C$_6$H$_4$Br$_2$O$_2$Se (Pc), at 1.5 GPa
functional: LDA
calculated VBM–CBM gap: 2.76 eV

half-Heusler YNiBi (F-43m), -1% biaxial strain in the (001) plane
functional: optB88-vdW
strain energy per atom: 2.898 meV/atom
average in-plane normal stress (+ tensile, − compressive): -2.082 GPa

CoAg$_8$ (I4/mmm)
functional: r2SCAN
remark: not the ground state; without LO-TO splitting
highest optical phonon frequency at Γ: 160 cm⁻¹

Mg2AsN3 (Cmc21), +1.12% shear strain between [100] and [001]
functional: PET-OMat-S (machine-learned potential)
strain energy per atom: 0.389 meV/atom
τ$_{shear}$: 0.878 GPa